At the r²SCAN ΔSCF level, the metal atom (of those within 4 Å) whose 1s level changes most at interstitial H (charge +1) in amorphous In-Ga-Zn oxide (In:Ga:Zn = 1:3:6) (remark: not checked against measurements; a learned potential made the glass; some sites include a lasting rearrangement of the glass) shows a 1-standard-deviation spread of the Ga 2p XPS chemical shift over the 6 sites at which that atom is gallium of 0.19 eV.

At the HSE06 ΔSCF on r²SCAN geometries level, a metal with a share of the trapped electrons at an O vacancy holding one H (charge -1; with two electrons trapped on metals) in amorphous ternary oxide containing indium and gallium in a mole ratio of 3 to 1 (remark: not checked against measurements; a learned potential made the glass; most sites may ionize in a larger cell; some sites aren't minima in HSE06; some sites include a lasting rearrangement of the glass; most sites are probably less stable than at charge +1) shows a 1-standard-deviation spread of the Ga 2p XPS chemical shift over the 8 sites at which that atom is gallium of 0.29 eV and a 1-standard-deviation spread of the In 3d XPS chemical shift over the 25 sites at which that atom is indium of 0.26 eV.

According to HSE06 ΔSCF on r²SCAN geometries, the metal atom (of those within 4 Å) whose 1s level changes most at an O vacancy (charge +2) in amorphous ternary oxide containing indium and gallium in a mole ratio of 2 to 1 (remark: not checked against measurements; a learned potential made the glass; some sites aren't minima in HSE06; some sites include a lasting rearrangement of the glass) has a 1-standard-deviation spread of the Ga 2p XPS chemical shift over the 14 sites at which that atom is gallium of 0.28 eV.

According to LAK ΔSCF on r²SCAN geometries, the nearest metal to an H on metal at an O vacancy holding two H (charge +2) in amorphous Ga-Zn oxide (Ga:Zn = 1:1) (remark: not checked against measurements; a learned potential made the glass; some sites include a lasting rearrangement of the glass) has a 1-standard-deviation spread of the Ga 2p XPS chemical shift over the 7 sites at which that atom is gallium of 0.20 eV.